* RhIr7 (Fm-3m, #225), neutral V_Ir center (next to 12 Ir), in the rhodium-rich limit, using a cell of 32 atoms: PET-MAD-S 1.6 (machine-learned potential) formation energy E_f 2.08 eV
* CuIr4La2Si3 (P-4m2, #115), neutral V_Si center (4-fold site), 30-site supercell, all Δμ = 0 relative to the elemental phases: r2SCAN+SOC (remark: doubtful: it includes the strain energy of another functional's geometry) formation energy E_f 2.42 eV
* SnSc4C2Se (P-6m2, #187), neutral Sn_Se center, 32-site supercell, all Δμ = 0 relative to the elemental phases: PET-MAD-S 1.6 (machine-learned potential) formation energy E_f 4.41 eV
* GaPt9Mg2 (P4/mmm, #123), neutral V_Pt center (site 1 of 4), 24-site supercell, all Δμ = 0 relative to the elemental phases: MACE-MPA-0 (machine-learned potential) formation energy E_f 1.05 eV